Relaxed structures from a DFT study of these cases:
- an O vacancy with 2 N in place of 2 O beside it near the interface of amorphous La2O3 on amorphous SiO2
- an O vacancy near the interface of amorphous La2O3 on amorphous SiO2

They can include metastable forms and reference structures, such as a clean host or a free molecule. Learned potentials proposed many of the starting structures, and made any amorphous part.

A periodic cell (La36N2O121Si35), relaxed in r2SCAN:
194
Lattice="11 0 0 0 11 0 0 0 26.0342" pbc="T T T"
Si 1.352 3.863 0.05
O 4.566 5.805 0.038
La 4.849 10.484 0.052
O 5.706 8.141 0.258
O 0.942 8.171 0.29
La 1.275 0.836 0.483
O 7.361 10.822 0.552
La 8.674 2.989 0.769
O 2.708 3.333 0.845
O 9.925 0.394 0.86
O 0.092 3.237 0.856
La 10.295 6.445 0.862
O 2.971 10.448 1.131
La 2.775 7.045 1.423
O 6.066 3.3 1.533
O 8.754 4.98 2.185
O 5.337 10.609 2.44
La 7.16 9.015 2.474
O 0.858 6.13 2.575
O 9.428 8.305 2.562
La 6.407 5.362 2.771
O 8.546 2.052 2.858
O 1.206 0.859 2.97
O 4.038 5.711 2.973
La 9.969 0.032 3.331
La 6.274 1.588 3.429
La 2.641 3.802 3.352
O 2.723 8.313 3.429
La 3.103 10.651 3.505
O 3.932 2.103 4.046
O 6.303 7.51 4.048
La 9.526 3.891 4.237
La 0.048 7.534 4.219
O 7.81 10.294 4.388
O 6.872 4.096 4.545
O 0.891 3.632 4.886
La 3.92 7.115 5.008
O 0.142 9.769 5.008
O 10.004 1.633 5.106
O 3.455 4.873 5.633
O 9.903 5.766 5.674
O 6.25 1.511 5.761
La 1.144 1.472 5.87
O 1.669 7.299 6.044
La 7.327 8.542 6.083
O 2.807 10.723 6.216
La 5.282 3.542 6.266
La 8.323 1.015 6.505
La 1.276 5.09 6.765
O 5.216 8.192 6.934
La 1.129 9.303 7.123
O 8.615 3.076 7.687
O 7.202 10.314 7.681
O 1.439 2.756 7.807
O 8.771 7.944 7.822
O 10.51 0.254 7.927
La 8.645 5.593 7.869
La 4.738 10.509 7.86
O 6.126 4.926 8.098
O 4.886 2.008 8.366
O 2.858 9.053 8.587
O 10.773 5.16 8.66
O 2.765 5.434 8.855
La 4.61 7.019 9.128
La 10.435 2.649 9.223
La 9.052 9.86 9.237
La 6.884 2.939 9.417
La 3.135 3.148 9.4
O 5.013 9.496 10.125
O 8.646 1.386 10.164
O 8.34 4.649 10.218
La 1.009 6.057 10.429
O 0.056 8.596 10.377
O 1.113 3.595 10.732
La 2.407 9.503 10.782
O 3.037 7.273 11.03
O 3.03 1.089 11.212
O 5.939 6.826 11.265
O 4.049 3.993 11.52
O 8.257 9.856 11.476
O 6.297 2.407 11.71
La 6.113 9.09 12.087
La 7.855 5.39 12.238
La 8.293 1.102 12.479
Si 5.132 3.217 12.53
Si 3.804 0.801 12.61
O 0.063 1.347 12.638
La 10.048 8.712 12.615
O 10.436 6.28 12.748
La 1.757 2.985 12.771
La 4.207 6.216 12.804
O 1.831 5.347 13.035
O 1.329 9.082 12.987
N 3.7 10.236 13.099
O 8.888 3.362 13.253
O 5.839 4.49 13.262
O 8.023 7.663 13.331
N 4.158 2.159 13.447
Si 0.491 5.76 13.851
Si 2.311 9.844 14.013
O 9.819 10.566 14.035
Si 10.938 0.695 14.132
O 5.648 7.643 14.175
O 6.826 10.951 14.158
O 1.453 0.175 14.586
O 10.931 4.402 14.579
Si 9.626 3.392 14.678
Si 7.164 7.656 14.72
O 10.345 1.962 15.046
O 0.92 6.808 15.034
O 2.68 8.779 15.201
O 3.53 6.209 15.365
O 7.669 6.321 15.515
Si 2.305 7.304 15.722
O 7.533 8.912 15.675
Si 6.991 10.461 15.678
O 8.504 3.879 15.768
O 5.794 4.661 16.151
Si 7.408 4.965 16.333
Si 4.372 5.334 16.523
O 8.02 0.381 16.591
O 5.639 10.41 16.644
O 3.268 4.223 16.921
O 2.23 7.332 17.336
O 1.046 2.946 17.691
O 4.641 6.386 17.724
O 7.729 5.105 17.927
Si 8.418 1.121 17.957
O 10.027 1.342 18.051
O 7.676 2.555 18.15
Si 2.466 3.559 18.152
Si 5.341 9.966 18.166
Si 3.542 7.441 18.306
O 4.107 8.932 18.26
O 3.424 2.388 18.687
Si 10.867 2.545 18.733
O 6.65 9.234 18.844
Si 8.234 3.893 18.882
O 9.853 3.793 18.968
O 4.918 0.253 19.075
O 8.01 0.358 19.32
O 2.064 4.658 19.282
Si 3.859 1.257 19.744
O 3.165 6.975 19.793
Si 7.659 9.917 19.914
O 0.54 2.145 20.162
O 9.08 9.18 20.221
O 2.552 0.447 20.266
O 7.668 4.043 20.39
Si 2.674 5.582 20.457
Si 1.211 0.953 21.045
O 4.516 2.077 20.991
O 3.927 4.739 21.026
O 0.103 10.789 21.112
O 0.377 8.201 21.16
Si 10.301 9.402 21.283
O 6.804 10.079 21.281
O 1.641 5.988 21.648
Si 4.463 3.458 21.832
Si 7.504 3.832 21.976
Si 1.413 7.513 22.2
O 2.911 8.179 22.208
O 5.929 3.819 22.367
O 1.702 1.476 22.502
O 8.121 2.418 22.507
O 9.623 9.405 22.744
O 8.147 5.064 22.784
Si 6.356 10.085 22.806
O 4.805 9.719 23.095
O 3.55 3.269 23.163
Si 3.9 8.416 23.445
O 6.476 0.552 23.466
O 7.218 9.006 23.646
O 0.887 7.762 23.709
Si 2.494 2.141 23.756
O 4.891 7.205 23.83
Si 7.6 1.668 23.861
Si 8.793 8.709 23.917
O 9.045 7.134 24.05
Si 8.313 5.692 24.264
O 8.826 0.889 24.602
O 1.4 2.957 24.659
O 0.94 10.337 24.739
O 3.394 1.291 24.801
O 3.058 8.732 24.812
O 6.957 2.685 24.91
Si 1.347 8.825 24.917
O 6.874 5.993 24.991
O 9.194 4.87 25.292
Si 5.526 6.859 25.313
O 9.168 9.325 25.359
La 4.846 3.516 25.699
O 1.348 5.443 25.923
Si 8.81 10.834 25.887

A periodic cell (La36N2O121Si35, charge -1, net moment 1 μB), relaxed in r2SCAN:
194
Lattice="11 0 0 0 11 0 0 0 26.0342" pbc="T T T"
O 4.588 5.745 0.01
Si 1.378 3.887 0.052
La 4.927 10.425 0.14
O 5.734 8.073 0.294
O 0.993 8.198 0.364
La 1.351 0.863 0.469
O 7.423 10.801 0.619
O 9.991 0.409 0.816
La 8.747 2.992 0.788
O 2.742 3.329 0.811
O 0.138 3.289 0.904
La 10.349 6.435 0.907
O 3.032 10.47 1.14
La 2.846 7.014 1.415
O 6.096 3.257 1.513
O 8.814 4.966 2.186
O 9.519 8.274 2.541
La 7.262 8.979 2.543
O 5.384 10.553 2.483
O 0.949 6.102 2.574
La 6.455 5.35 2.716
O 8.616 2.032 2.842
O 1.301 0.927 2.894
O 4.101 5.689 2.934
La 10.085 0.028 3.296
La 2.671 3.777 3.341
La 6.36 1.568 3.421
O 2.808 8.306 3.399
La 3.099 10.646 3.542
O 4.023 2.114 4.078
O 6.378 7.484 4.074
La 0.186 7.557 4.204
La 9.569 3.866 4.291
O 6.914 4.07 4.438
O 7.938 10.251 4.412
O 0.952 3.614 4.885
O 0.407 9.826 4.879
O 10.104 1.581 5.028
La 4.014 7.123 4.988
O 3.518 4.889 5.559
O 10.047 5.819 5.584
O 6.456 1.557 5.737
La 1.194 1.48 5.946
O 1.797 7.325 6.02
La 5.316 3.526 6.145
La 7.324 8.587 6.16
O 2.9 10.764 6.278
La 8.51 0.958 6.504
La 1.407 5.112 6.749
O 5.189 8.282 6.939
La 1.202 9.298 7.136
O 8.989 3.128 7.435
La 8.841 5.675 7.735
O 7.201 10.361 7.717
O 10.622 0.159 7.763
O 1.506 2.843 7.794
O 6.452 4.878 7.796
O 8.917 8.053 7.751
La 4.757 10.592 7.89
O 4.957 2.062 8.257
O 10.973 5.354 8.58
O 2.817 9.038 8.703
O 2.912 5.487 8.895
La 7.091 2.97 9.009
La 4.479 7.198 9.193
La 10.577 2.842 9.285
La 9.164 9.899 9.278
La 3.208 3.112 9.41
O 8.749 1.382 10.014
O 8.708 4.627 9.957
O 4.953 9.579 10.176
La 1.062 6.125 10.476
O 10.956 8.758 10.481
O 2.416 1.208 10.628
O 1.176 3.768 10.755
La 2.465 9.841 10.889
O 6.678 3.282 11.213
O 5.949 6.832 11.174
O 3.053 7.322 11.234
O 8.195 9.889 11.499
O 4.045 3.682 11.76
La 7.881 5.356 11.938
La 6.093 9.025 12.029
La 8.207 1.267 12.248
Si 5.518 3.236 12.369
La 1.987 2.471 12.527
O 10.643 6.297 12.627
O 10.86 1.496 12.685
La 10.056 8.762 12.685
N 5.676 1.671 12.923
La 4.134 6.058 12.881
O 1.292 9.441 12.989
O 8.766 3.463 13.21
O 5.911 4.554 13.264
O 1.834 4.957 13.335
O 8.047 7.548 13.354
N 3.539 10.816 13.39
Si 0.483 5.662 13.871
Si 4.823 0.738 14.024
O 9.553 10.728 13.999
O 5.603 7.632 14.106
Si 2.17 10.171 14.133
Si 10.67 0.862 14.182
O 6.102 10.723 14.528
O 1.151 0.365 14.742
Si 9.388 3.524 14.688
Si 7.109 7.576 14.679
O 10.528 4.687 14.772
O 0.906 6.91 14.901
O 10.09 2.106 15.106
O 2.508 8.994 15.255
O 3.444 6.388 15.436
O 7.491 6.33 15.641
O 7.489 8.862 15.63
O 8.16 3.817 15.746
Si 2.188 7.48 15.697
Si 6.747 10.254 15.935
O 5.539 4.723 16.218
Si 7.17 4.944 16.361
O 7.781 0.331 16.594
Si 4.16 5.454 16.612
O 3.028 4.37 17.023
O 5.538 10.056 17.004
O 2.05 7.492 17.321
O 0.946 2.87 17.735
O 4.42 6.474 17.847
Si 8.278 1.046 17.947
O 9.882 1.292 17.997
O 7.51 5.012 17.965
O 7.513 2.446 18.23
Si 2.354 3.502 18.201
Si 3.257 7.47 18.409
O 3.405 2.333 18.575
Si 5.194 9.814 18.551
Si 10.716 2.482 18.716
O 3.863 8.925 18.676
O 9.702 3.736 18.918
Si 8.077 3.818 18.895
O 7.942 0.165 19.243
O 4.881 0.231 19.281
O 6.459 9.056 19.269
O 1.955 4.406 19.499
Si 3.786 1.306 19.763
O 2.718 6.886 19.794
Si 7.628 9.848 20.073
O 0.314 2.067 20.174
O 2.458 0.53 20.266
O 9.042 9.094 20.333
O 7.57 3.975 20.426
Si 2.503 5.491 20.56
O 4.408 2.209 20.962
Si 1.105 0.958 21.062
O 3.909 4.878 21.081
O 0.095 10.71 21.151
O 0.333 8.119 21.266
Si 10.283 9.341 21.372
O 6.945 10.287 21.468
O 1.52 5.866 21.805
Si 4.396 3.553 21.856
Si 7.438 3.762 22.015
Si 1.364 7.421 22.305
O 2.887 8.035 22.258
O 5.867 3.828 22.436
O 1.604 1.527 22.498
O 7.995 2.304 22.494
O 8.159 4.953 22.816
O 9.609 9.416 22.827
Si 6.329 10.104 22.919
O 4.783 9.654 23.014
O 3.445 3.342 23.149
Si 3.905 8.356 23.456
O 6.349 0.534 23.683
Si 2.434 2.177 23.744
O 7.191 9.016 23.746
O 4.937 7.182 23.843
O 0.869 7.73 23.807
Si 7.566 1.617 23.914
O 9.007 7.107 23.977
Si 8.771 8.685 23.971
Si 8.34 5.648 24.268
O 8.803 0.791 24.573
O 3.366 1.323 24.748
O 1.344 2.966 24.671
O 0.978 10.324 24.746
O 3.086 8.695 24.829
O 7.042 2.712 24.939
O 6.907 5.943 25.008
Si 1.376 8.819 24.973
O 9.264 4.883 25.296
Si 5.559 6.809 25.324
O 9.179 9.26 25.423
La 4.878 3.462 25.688
O 1.4 5.462 25.904
Si 8.85 10.799 25.909

A periodic cell (La36N2O121Si35, charge -2), relaxed in r2SCAN:
194
Lattice="11 0 0 0 11 0 0 0 26.0342" pbc="T T T"
O 4.564 5.73 0.013
Si 1.351 3.866 0.062
La 4.852 10.418 0.141
O 5.696 8.067 0.28
O 0.947 8.168 0.363
La 1.291 0.846 0.504
O 7.368 10.801 0.587
O 9.937 0.394 0.838
La 8.691 2.974 0.79
O 2.701 3.304 0.84
O 0.093 3.262 0.881
La 10.305 6.413 0.92
O 2.96 10.445 1.145
La 2.804 6.978 1.439
O 6.096 3.229 1.521
O 8.762 4.94 2.185
O 9.456 8.196 2.518
La 7.2 8.929 2.486
O 5.33 10.512 2.454
O 0.894 6.074 2.587
O 8.585 2.022 2.836
La 6.423 5.305 2.77
O 1.233 0.908 2.919
O 4.059 5.635 2.939
La 10.003 0.019 3.338
La 6.329 1.488 3.436
La 2.637 3.717 3.386
O 2.794 8.27 3.402
La 3.051 10.626 3.566
O 4.006 2.046 4.005
O 6.34 7.438 4.034
La 0.106 7.514 4.223
La 9.526 3.844 4.287
O 7.851 10.224 4.32
O 6.925 4.056 4.514
O 0.887 3.565 4.903
O 0.303 9.766 4.876
La 3.97 7.065 4.996
O 9.978 1.57 5.089
O 3.486 4.801 5.576
O 9.959 5.778 5.614
O 6.359 1.476 5.718
La 1.082 1.425 5.997
O 1.744 7.272 5.996
La 7.333 8.568 6.103
La 5.327 3.498 6.219
O 2.831 10.739 6.187
La 8.405 1.023 6.63
La 1.329 5.074 6.764
O 5.192 8.219 6.855
La 1.185 9.246 7.139
O 8.751 3.138 7.568
O 10.592 0.112 7.729
O 8.874 7.984 7.742
O 7.204 10.292 7.669
O 1.372 2.815 7.809
La 8.727 5.625 7.797
La 4.746 10.53 7.836
O 6.261 4.917 7.963
O 4.969 2.035 8.245
O 10.855 5.286 8.61
O 2.838 9.135 8.614
O 2.818 5.502 8.775
La 4.587 7.042 9.123
La 9.192 9.826 9.247
La 6.947 2.995 9.281
La 10.509 2.881 9.398
La 3.151 3.1 9.357
O 8.697 1.359 10.029
O 5.07 9.4 9.973
O 8.582 4.575 10.079
La 1.098 6.121 10.437
O 0.012 8.682 10.4
O 2.566 1.193 10.608
O 1.202 3.767 10.716
La 2.57 9.809 10.855
O 6.015 6.709 11.094
O 3.098 7.319 11.086
O 4.162 3.981 11.468
O 8.348 9.816 11.468
O 6.642 2.917 11.589
La 6.18 8.984 11.872
La 7.868 5.322 12.095
La 8.282 1.15 12.287
Si 5.324 3.337 12.481
La 2.205 2.473 12.553
O 10.704 6.271 12.633
O 10.995 1.509 12.656
La 10.146 8.717 12.661
La 4.142 6.173 12.814
O 1.376 9.354 12.951
N 3.742 10.502 13.234
Si 5.126 0.553 13.259
O 8.833 3.403 13.252
O 5.879 4.663 13.285
O 1.942 4.993 13.277
N 4.555 2.159 13.359
O 8.113 7.531 13.373
Si 0.584 5.643 13.849
O 5.633 7.679 14.013
Si 2.336 10.087 14.038
O 9.739 10.691 13.987
Si 10.84 0.85 14.134
O 1.365 0.363 14.62
Si 7.11 7.676 14.644
O 6.14 0.327 14.681
Si 9.512 3.491 14.697
O 10.682 4.625 14.748
O 0.994 6.873 14.906
O 10.211 2.062 15.106
O 2.58 8.964 15.246
O 3.541 6.378 15.445
O 7.39 9.075 15.444
O 8.309 3.952 15.747
O 7.473 6.491 15.71
Si 2.273 7.458 15.695
Si 6.695 10.465 15.893
O 5.658 4.729 16.251
Si 7.276 5.043 16.369
Si 4.253 5.431 16.604
O 7.813 0.299 16.757
O 5.464 10.132 16.918
O 3.116 4.338 16.999
O 2.125 7.472 17.322
O 0.995 2.864 17.733
O 4.48 6.432 17.868
Si 8.312 1.095 18.045
O 7.635 5.104 17.975
O 9.923 1.308 18.072
O 7.582 2.532 18.217
Si 2.402 3.514 18.181
Si 3.331 7.452 18.409
Si 5.227 9.853 18.47
O 3.432 2.347 18.611
Si 10.779 2.506 18.743
O 3.949 8.903 18.672
O 9.784 3.777 18.944
Si 8.161 3.888 18.895
O 6.571 9.153 19.097
O 4.903 0.235 19.265
O 7.96 0.334 19.424
O 1.973 4.458 19.443
Si 3.808 1.295 19.772
O 2.788 6.904 19.811
Si 7.643 9.904 20.051
O 0.39 2.101 20.201
O 2.482 0.506 20.269
O 9.065 9.154 20.291
O 7.633 4.025 20.421
Si 2.512 5.503 20.546
O 4.421 2.176 20.993
Si 1.143 0.959 21.076
O 3.88 4.84 21.1
O 0.104 10.736 21.175
O 0.325 8.141 21.253
Si 10.28 9.368 21.363
O 6.858 10.14 21.437
O 1.506 5.883 21.772
Si 4.406 3.53 21.871
Si 7.461 3.786 22
Si 1.347 7.431 22.294
O 2.867 8.052 22.263
O 5.887 3.845 22.393
O 1.653 1.506 22.514
O 8.016 2.33 22.488
O 8.162 4.98 22.813
O 9.572 9.412 22.805
Si 6.303 10.074 22.918
O 4.752 9.656 23.08
O 3.493 3.309 23.19
Si 3.873 8.346 23.477
O 6.361 0.535 23.605
Si 2.457 2.155 23.774
O 4.899 7.161 23.84
O 0.841 7.724 23.795
O 7.171 9.004 23.76
Si 7.553 1.627 23.892
O 9.002 7.111 24
Si 8.754 8.687 23.97
Si 8.322 5.653 24.276
O 8.784 0.811 24.578
O 1.354 2.952 24.673
O 3.37 1.295 24.79
O 3.047 8.667 24.848
O 0.948 10.308 24.754
O 6.99 2.706 24.913
O 6.885 5.949 24.999
Si 1.338 8.8 24.983
O 9.231 4.868 25.298
Si 5.527 6.796 25.323
O 9.161 9.276 25.413
La 4.847 3.441 25.739
O 1.375 5.439 25.911
Si 8.807 10.805 25.907

A periodic cell (La36N2O121Si35, charge +2), relaxed in HSE06:
194
Lattice="11 0 0 0 11 0 0 0 26.0342" pbc="T T T"
La 4.924 10.453 0.022
Si 1.401 3.815 0.092
O 4.554 5.785 0.06
O 0.942 8.105 0.301
O 5.683 8.12 0.284
La 1.336 0.777 0.47
O 7.404 10.803 0.566
O 9.95 0.444 0.848
La 8.704 2.947 0.781
La 10.45 6.26 0.798
O 0.104 3.342 0.938
O 2.742 3.255 0.877
O 3.048 10.373 1.111
La 2.85 7.132 1.397
O 6.064 3.314 1.593
O 8.829 4.991 2.187
La 7.261 9.079 2.514
O 5.412 10.66 2.458
O 0.974 6.152 2.567
La 6.509 5.363 2.772
O 9.55 8.57 2.803
O 1.266 0.777 2.935
O 8.571 2.046 2.892
O 4.162 5.817 2.958
La 10.045 0.03 3.317
La 2.802 3.942 3.287
O 2.744 8.345 3.446
La 3.203 10.635 3.422
La 6.325 1.627 3.459
O 6.444 7.527 4.027
O 3.884 2.16 4.152
La 9.701 3.938 4.175
La 0.222 7.605 4.202
O 7.874 10.366 4.442
O 6.901 4.035 4.54
O 1.048 3.76 4.773
La 4.072 7.19 4.968
O 10.193 1.717 5.061
O 0.302 9.83 5.124
La 1.389 1.605 5.602
O 3.616 5 5.643
O 10.044 5.795 5.636
O 6.217 1.388 5.85
La 7.489 8.529 6.067
La 5.367 3.591 6.244
O 1.815 7.435 6.158
O 3.014 10.75 6.164
La 8.476 1.042 6.404
La 1.433 5.159 6.736
O 5.374 8.171 6.846
La 1.341 9.488 7.055
La 5.043 10.829 7.452
O 1.589 2.783 7.602
O 8.698 3.071 7.639
O 7.391 10.366 7.628
La 8.846 5.619 7.828
O 10.602 0.241 7.879
O 8.875 7.943 7.851
O 6.183 4.986 8.058
O 5.07 2.051 8.314
O 10.934 5.169 8.601
O 2.908 5.402 8.85
La 4.761 6.821 8.927
O 3.501 9.251 8.883
La 10.643 2.6 9.048
La 9.231 9.883 9.199
La 3.189 2.946 9.332
La 7.039 3.01 9.356
O 4.659 9.491 9.739
O 8.871 1.407 10.104
O 8.445 4.694 10.121
La 1.203 5.872 10.467
O 0.144 8.972 10.504
O 1.19 3.584 10.63
O 2.52 1.091 10.706
O 6.126 6.895 10.968
La 2.338 9.783 11.014
O 3.136 7.3 11.184
O 4.167 3.818 11.44
O 8.208 9.834 11.422
O 6.466 2.36 11.654
La 6.169 8.871 11.777
La 8.051 5.42 12.145
La 8.516 1.2 12.279
La 2.077 2.49 12.515
Si 5.343 3.234 12.453
O 10.573 6.286 12.643
La 10.083 8.756 12.668
La 4.125 6.088 12.806
O 0.04 1.421 12.888
O 6.012 4.616 13.005
O 1.852 5.054 13.056
O 1.288 9.362 13.117
O 8.841 3.406 13.219
O 8.011 7.66 13.318
N 4.471 2.359 13.602
N 3.475 10.747 13.628
Si 0.53 5.634 13.795
O 5.567 7.765 13.877
Si 4.634 0.812 14.023
O 9.603 10.664 14.011
Si 2.112 10.048 14.325
Si 10.719 0.778 14.353
O 6.087 0.301 14.571
Si 7.015 7.742 14.607
Si 9.475 3.487 14.696
O 10.747 4.503 14.657
O 0.963 6.794 14.885
O 1.1 0.174 15.013
O 10.02 2.026 15.189
O 3.508 6.284 15.39
O 2.524 8.852 15.359
O 7.283 9.125 15.423
O 7.36 6.535 15.627
O 8.294 4.064 15.671
Si 2.227 7.321 15.738
Si 6.679 10.523 15.917
O 5.647 4.7 16.156
Si 7.237 5.092 16.347
Si 4.232 5.35 16.578
O 7.789 0.414 16.675
O 5.411 10.316 16.89
O 3.12 4.24 16.95
O 2.094 7.273 17.347
O 0.961 2.862 17.746
O 4.49 6.364 17.809
O 7.608 5.146 17.934
Si 8.271 1.149 18.04
O 9.877 1.333 18.11
O 7.554 2.589 18.197
Si 2.379 3.493 18.181
Si 3.352 7.381 18.382
Si 5.171 9.871 18.431
O 3.928 8.866 18.468
O 3.394 2.327 18.636
Si 10.744 2.536 18.771
O 9.755 3.817 18.923
Si 8.137 3.942 18.889
O 6.53 9.158 18.996
O 4.804 0.184 19.293
O 7.845 0.331 19.352
O 1.985 4.512 19.382
Si 3.739 1.271 19.806
O 2.916 6.901 19.832
Si 7.601 9.884 19.986
O 0.354 2.155 20.231
O 9.05 9.192 20.219
O 2.401 0.507 20.287
O 7.617 4.08 20.414
Si 2.521 5.505 20.531
O 4.373 2.132 21.026
Si 1.081 0.989 21.102
O 3.827 4.782 21.132
O 0.365 8.217 21.176
O 0.009 10.8 21.204
Si 10.257 9.385 21.308
O 6.813 10.044 21.381
O 1.488 5.929 21.712
Si 4.384 3.49 21.892
Si 7.441 3.841 21.995
Si 1.359 7.478 22.22
O 2.89 8.072 22.244
O 5.868 3.826 22.386
O 1.632 1.509 22.54
O 8.033 2.414 22.523
O 9.553 9.32 22.75
O 8.091 5.058 22.822
Si 6.334 10.042 22.887
O 4.781 9.66 23.146
O 3.513 3.27 23.249
O 6.439 0.512 23.55
Si 3.886 8.337 23.466
O 0.835 7.745 23.725
Si 2.468 2.113 23.792
O 7.192 8.985 23.755
Si 7.565 1.652 23.885
O 4.91 7.157 23.854
Si 8.772 8.673 23.973
O 9.018 7.102 24.153
Si 8.289 5.654 24.306
O 8.819 0.894 24.6
O 1.37 2.874 24.742
O 3.377 1.243 24.81
O 3.04 8.639 24.831
O 0.961 10.291 24.786
Si 1.339 8.771 24.929
O 6.943 2.651 24.966
O 6.866 5.939 25.071
O 9.189 4.802 25.294
Si 5.525 6.831 25.343
O 9.209 9.335 25.376
La 4.869 3.519 25.716
O 1.465 5.388 25.916
Si 8.844 10.842 25.882

A periodic cell (La36N2O121Si35, charge +1, net moment 1 μB), relaxed in HSE06:
194
Lattice="11 0 0 0 11 0 0 0 26.0342" pbc="T T T"
O 4.531 5.774 0.013
Si 1.328 3.841 0.105
La 4.861 10.446 0.051
O 0.98 8.137 0.293
O 5.67 8.11 0.278
La 1.26 0.816 0.484
O 7.356 10.777 0.568
La 8.664 2.973 0.762
O 9.916 0.37 0.875
O 0.075 3.201 0.903
O 2.69 3.327 0.892
La 10.314 6.446 0.872
O 2.994 10.488 1.13
La 2.776 6.985 1.433
O 6.071 3.273 1.581
O 8.76 4.986 2.187
O 5.368 10.555 2.441
La 7.173 8.975 2.459
O 0.837 6.159 2.6
O 9.487 8.402 2.679
O 8.575 2.028 2.834
La 6.468 5.268 2.838
O 1.178 0.774 2.999
O 4.094 5.692 2.967
La 9.948 0.012 3.338
La 2.771 3.753 3.365
O 2.759 8.288 3.438
La 6.326 1.497 3.477
La 3.137 10.637 3.451
O 3.987 2.002 3.948
O 6.386 7.45 4.035
La 9.654 3.881 4.146
La 0.119 7.564 4.25
O 7.784 10.312 4.347
O 6.972 3.973 4.608
O 0.98 3.59 4.828
La 4.016 7.1 4.96
O 9.958 1.671 5.115
O 0.193 9.792 5.17
O 3.591 4.838 5.635
O 10.026 5.734 5.634
La 1.097 1.445 5.8
O 6.116 1.337 5.857
La 7.405 8.573 6.039
O 1.781 7.339 6.106
La 5.416 3.556 6.324
O 2.872 10.766 6.255
La 8.314 1.111 6.579
La 1.369 5.061 6.724
O 5.287 8.251 6.801
La 1.328 9.314 7.118
La 4.92 10.692 7.61
O 1.376 2.756 7.675
O 7.303 10.314 7.664
O 8.456 3.112 7.801
La 8.785 5.633 7.812
O 8.868 7.957 7.785
O 10.379 0.375 7.967
O 6.186 5.034 8.114
O 5.086 2.091 8.379
O 10.871 5.165 8.582
O 3.141 9.084 8.667
O 2.866 5.394 8.815
La 4.65 6.958 9.014
La 10.46 2.697 9.229
La 9.191 9.81 9.197
La 3.073 2.908 9.27
La 6.864 3.218 9.556
O 4.914 9.465 9.914
O 8.502 4.806 10.177
O 8.597 1.671 10.351
La 1.201 5.928 10.42
O 0.149 8.877 10.398
O 2.451 1.106 10.633
O 1.147 3.635 10.65
La 2.507 9.819 10.857
O 6.075 6.854 11.102
O 3.22 7.152 11.124
O 4.207 3.558 11.35
O 8.31 9.858 11.468
La 6.186 8.944 11.854
O 5.898 1.437 12.231
La 8.183 5.463 12.211
La 8.466 1.11 12.463
La 2.025 2.5 12.514
Si 5.177 2.966 12.532
O 6.249 4.168 12.63
O 10.684 6.29 12.612
La 10.252 8.767 12.619
O 10.995 1.34 12.727
La 4.316 5.99 12.676
O 1.974 5.056 13.014
O 1.49 9.367 12.961
O 8.955 3.393 13.232
N 3.849 10.59 13.262
O 8.182 7.696 13.352
Si 4.899 0.853 13.614
N 4.233 2.396 13.805
Si 0.67 5.661 13.754
O 5.723 7.579 13.895
Si 2.441 10.074 14.063
O 9.837 10.576 14.119
Si 10.921 0.75 14.249
O 6.226 0.35 14.519
O 10.877 4.542 14.633
Si 7.162 7.725 14.619
O 1.462 0.308 14.685
Si 9.638 3.482 14.684
O 1.108 6.862 14.794
O 10.271 2.026 15.109
O 2.755 8.9 15.176
O 3.631 6.283 15.309
O 7.295 9.131 15.423
O 7.588 6.522 15.626
Si 2.401 7.391 15.608
O 8.457 4.032 15.695
Si 6.723 10.569 15.87
O 5.787 4.75 16.092
Si 7.389 5.087 16.339
Si 4.354 5.381 16.515
O 7.866 0.429 16.638
O 3.25 4.281 16.942
O 5.473 10.382 16.873
O 2.23 7.38 17.218
O 1.041 2.906 17.693
O 4.596 6.421 17.734
O 7.698 5.151 17.936
Si 8.356 1.166 17.992
O 9.963 1.366 18.044
Si 2.467 3.522 18.136
O 7.634 2.603 18.175
Si 3.445 7.427 18.303
Si 5.243 9.925 18.406
O 4.011 8.909 18.457
O 3.446 2.333 18.606
Si 10.832 2.559 18.72
O 9.837 3.831 18.908
Si 8.22 3.941 18.887
O 6.598 9.206 18.976
O 4.877 0.223 19.293
O 7.952 0.361 19.32
O 2.054 4.525 19.346
O 2.959 6.922 19.733
Si 3.795 1.299 19.791
Si 7.661 9.932 19.968
O 0.433 2.164 20.179
O 9.093 9.216 20.224
O 2.469 0.522 20.29
O 7.699 4.068 20.411
Si 2.575 5.546 20.476
O 4.406 2.183 21.003
Si 1.14 1.014 21.084
O 3.878 4.84 21.106
O 0.386 8.243 21.172
O 0.062 10.829 21.189
Si 10.296 9.423 21.311
O 6.866 10.134 21.354
O 1.529 5.965 21.649
Si 4.417 3.54 21.872
Si 7.485 3.835 21.991
Si 1.389 7.498 22.201
O 2.915 8.093 22.203
O 5.908 3.859 22.349
O 1.659 1.557 22.525
O 8.05 2.399 22.522
O 8.146 5.035 22.829
O 9.592 9.378 22.755
Si 6.348 10.078 22.848
O 4.796 9.683 23.058
O 3.536 3.321 23.221
Si 3.902 8.379 23.428
O 6.429 0.53 23.55
O 0.883 7.763 23.713
O 7.2 8.999 23.691
Si 2.476 2.181 23.783
O 4.903 7.189 23.836
Si 7.557 1.661 23.89
Si 8.775 8.693 23.936
O 9.028 7.122 24.077
Si 8.303 5.681 24.299
O 8.793 0.896 24.634
O 1.378 2.962 24.709
O 3.375 1.317 24.813
O 3.066 8.726 24.79
O 0.945 10.317 24.776
O 6.93 2.687 24.939
Si 1.363 8.807 24.922
O 6.869 5.982 25.03
O 9.191 4.88 25.336
Si 5.509 6.834 25.323
O 9.17 9.317 25.37
La 4.831 3.488 25.755
Si 8.801 10.819 25.9
O 1.313 5.42 25.993
